| Formula | Symmetry | Functional | Remark | Formation energy [eV per atom] |
|---|---|---|---|---|
| rhombohedral Ti4PdPt3Sn3Si | R3m, rhombohedral | rVV10 | doubtful: it includes the strain energy of another functional's geometry | -0.68 |